Simulation summary

r2SCAN + T-matrix and Boltzmann transport predicts that Te on Sb's site in zinc-blende GaSb (F-43m) (charge +1, no free-carrier scattering, 1e20 defects/cm³, 300 K, relaxation-time approximation) (remark: this method missed its lab check on dopants that give free carriers; the defect's scattering is probably a little low) has a vibrational frequency below which modes carry 50% of the phonon heat flux of 1.2 THz and a Λ_ph at 50% cumulative κ_ph of 570 nm.
PBEsol (partly with r2SCAN force constants) + T-matrix and Boltzmann transport gives a zinc substitutional on boron in c-boron nitride (charge +1, 2 unpaired electrons, no free-carrier scattering, 1e20 defects/cm³, 300 K, relaxation-time approximation) (remark: the same calculation in r2SCAN missed its lab check on dopants that give free carriers; the defect's scattering is probably a little low; leaves out scattering by the defect's spin or reorientation; rough, as its spin state depends on the k-points) a vibrational frequency below which modes carry 50% of the phonon heat flux of 11 THz and a Λ_ph at 50% cumulative κ_ph of 83 nm.
r2SCAN + T-matrix and Boltzmann transport gives the Hf_Ga defect in monoclinic Ga2O3 (Ga(oct) site, q = +1, N_def = 1×10²⁶ m⁻³, 300 K, relaxation-time approx., no scattering by free electrons or holes) (remark: this method missed its lab check on dopants that give free carriers; the defect's scattering is probably a little low) a vibrational frequency below which modes carry 50% of the phonon heat flux of 2.0 THz and a Λ_ph at 50% cumulative κ_ph of 60 nm.
PBEsol (partly with r2SCAN force constants) + T-matrix and Boltzmann transport gives the Sb_Ge defect in Ge (q = +1, defect density 1×10²⁰ cm⁻³, RTA at 300 K, without phonon-carrier scattering) (remark: the same calculation in r2SCAN missed its lab check on dopants that give free carriers; the host's gap nearly or wholly closes in this functional) a vibrational frequency below which modes carry 50% of the phonon heat flux of 1.1 THz and a Λ_ph at 50% cumulative κ_ph of 620 nm.
r2SCAN + T-matrix and Boltzmann transport gives the N_Ge defect in zinc-blende Ge0.5Si0.5 (ordered model, neutral, 1 unpaired electron, N relaxed off the site, 1e20 defects/cm³, 300 K, relaxation-time approximation) (remark: this method missed its lab check; leaves out scattering by the defect's spin or reorientation; the real, disordered material conducts heat much less well) a vibrational frequency below which modes carry 50% of the phonon heat flux of 1.4 THz and a Λ_ph at 50% cumulative κ_ph of 730 nm.
r2SCAN + T-matrix and Boltzmann transport predicts that the Se_As defect in InAs (q = +1, defect density 1×10²⁰ cm⁻³, RTA at 300 K, without phonon-carrier scattering) (remark: this method missed its lab check on dopants that give free carriers; the defect's scattering is probably a little low; the host's gap nearly or wholly closes in this functional) has a vibrational frequency below which modes carry 50% of the phonon heat flux of 1.1 THz and a Λ_ph at 50% cumulative κ_ph of 390 nm.
r2SCAN + T-matrix and Boltzmann transport predicts that W on C's site in C (Fd-3m) (neutral, 2 unpaired electrons, 1e20 defects/cm³, 300 K, relaxation-time approximation) (remark: this method missed its lab check; leaves out scattering by the defect's spin or reorientation) has a vibrational frequency below which modes carry 50% of the phonon heat flux of 13 THz and a Λ_ph at 50% cumulative κ_ph of 120 nm.
r2SCAN + T-matrix and Boltzmann transport predicts that the Cl_P defect in GaP (q = +2, defect density 1×10²⁰ cm⁻³, RTA at 300 K, without phonon-carrier scattering) (remark: this method missed its lab check on dopants that give free carriers; the defect's scattering is probably a little low) has a vibrational frequency below which modes carry 50% of the phonon heat flux of 1.4 THz and a Λ_ph at 50% cumulative κ_ph of 570 nm.
PBEsol (partly with r2SCAN force constants) + T-matrix and Boltzmann transport predicts that K on In's site in bixbyite In2O3 (Ia-3) (S6-symmetric In site, charge -2, no free-carrier scattering, 1e20 defects/cm³, 300 K, relaxation-time approximation) (remark: the same calculation in r2SCAN missed its lab check on dopants that give free carriers; the defect's scattering is probably a little low; rough, as an atom is too loosely held to be harmonic) has a vibrational frequency below which modes carry 50% of the phonon heat flux of 1.4 THz and a Λ_ph at 50% cumulative κ_ph of 120 nm.
r2SCAN + T-matrix and Boltzmann transport gives the Er_Zn defect in ZnInGaO4 (#160) (ordered structure, +1 charge state, defect concentration 1×10²⁰ cm⁻³, 300 K, RTA, electron-phonon scattering neglected) (remark: this method missed its lab check on dopants that give free carriers; the defect's scattering is probably a little low; the real, disordered material conducts heat much less well) a vibrational frequency below which modes carry 50% of the phonon heat flux of 1.3 THz and a Λ_ph at 50% cumulative κ_ph of 210 nm.
PBEsol (partly with r2SCAN force constants) + T-matrix and Boltzmann transport predicts that the Sn_Al defect in alpha-Al2O3 (q = +1, defect density 1×10²⁰ cm⁻³, RTA at 300 K, without phonon-carrier scattering) (remark: the same calculation in r2SCAN missed its lab check on dopants that give free carriers; the defect's scattering is probably a little low) has a vibrational frequency below which modes carry 50% of the phonon heat flux of 4.3 THz and a Λ_ph at 50% cumulative κ_ph of 37 nm.
PBEsol (partly with r2SCAN force constants) + T-matrix and Boltzmann transport gives a substitutional vanadium impurity at the Si site in 4H-SiC (polytype 4H, cubic (k) Si site, charge state +1, N_def = 1E20 cm^-3, temperature 300 K, RTA solution, carrier scattering of phonons omitted) (remark: the same calculation in r2SCAN missed its lab check on dopants that give free carriers; the defect's scattering is probably a little low; from a small supercell, whose images affect the defect strongly) a vibrational frequency below which modes carry 50% of the phonon heat flux of 3.4 THz and a Λ_ph at 50% cumulative κ_ph of 970 nm.
PBEsol (partly with r2SCAN force constants) + T-matrix and Boltzmann transport predicts that the Ga_Al defect in AlSb (uncharged defects at 1E20/cm3, 300 K, relaxation-time approx.) (remark: the same calculation in r2SCAN missed its lab check) has a vibrational frequency below which modes carry 50% of the phonon heat flux of 1.2 THz and a Λ_ph at 50% cumulative κ_ph of 400 nm.
PBEsol (partly with r2SCAN force constants) + T-matrix and Boltzmann transport gives a vacancy on Al's site in AlN (q = -3, defect density 1×10²⁰ cm⁻³, RTA at 300 K, without phonon-carrier scattering) (remark: the same calculation in r2SCAN missed its lab check on dopants that give free carriers; the defect's scattering is probably a little low; a lower structure may have been missed; this charge state may not be the stable one; rough, as a distortion around the defect is nearly unstable) a vibrational frequency below which modes carry 50% of the phonon heat flux of 3.4 THz and a Λ_ph at 50% cumulative κ_ph of 300 nm.
PBEsol (partly with r2SCAN force constants) + T-matrix and Boltzmann transport predicts that Si on B's site in zinc-blende BP (F-43m) (charge +1, no free-carrier scattering, 1e20 defects/cm³, 300 K, relaxation-time approximation) (remark: the same calculation in r2SCAN missed its lab check on dopants that give free carriers) has a vibrational frequency below which modes carry 50% of the phonon heat flux of 3.9 THz and a Λ_ph at 50% cumulative κ_ph of 920 nm.
PBEsol (partly with r2SCAN force constants) + T-matrix and Boltzmann transport gives Ge on Si's site in diamond cubic Si (Fd-3m) (neutral, 1e20 defects/cm³, 300 K, relaxation-time approximation) (remark: the same calculation in r2SCAN missed its lab check) a vibrational frequency below which modes carry 50% of the phonon heat flux of 1.6 THz and a Λ_ph at 50% cumulative κ_ph of 1300 nm.